Simulation summary

* B1 LiCl, +1% strain applied along the [111] axis: BLYP lowest zone-center optical phonon frequency (negative if imaginary) 110.2 cm^-1